First-principles data

Formula  Space group  Functional  Surface formation energy [J/m2]
(0001) Li4ZnGa2 surface  R3m  r²SCAN  0.78